{"compound": "tetragonal RuNi4Al5(110) slab", "space_group": "No. 123", "system": "d_slab = 6.2 Å", "method": "GAM", "N(E) within ~0.2 eV of E_F [states/eV per atom]": 0.566}
{"compound": "In2Ga2P3As", "space_group": "P3m1", "system": "(11-20) surface, 10.1 Å film", "method": "r²SCAN+D3(BJ)", "E_vac − E_CBM [eV]": 3.7}
{"compound": "FrK2Au3Bi2", "space_group": "R-3m", "method": "GAM", "bulk modulus B_0 [GPa]": 14}
{"compound": "orthorhombic RhGeTe(100) slab", "space_group": "No. 61", "system": "d_slab = 9.5 Å", "method": "HSE06", "E_vac − E_CBM [eV]": 4.7}
{"compound": "triclinic LiNaPb2Br4Cl2", "space_group": "No. 1", "method": "HSE06", "formation enthalpy [eV/atom]": -1.4}
{"compound": "ThSi2-type YSi2", "method": "WC", "N(E) within ~0.4 eV of E_F [states/eV per atom]": 0.457}
{"compound": "monoclinic Li2Al2Se3S", "space_group": "No. 5", "method": "BEEF-vdW", "V/N [Å³/atom]": 23}
{"compound": "monoclinic Na3ErCl6", "space_group": "No. 14", "method": "MS0", "net magnetization [Bohr magnetons per atom]": 0.3}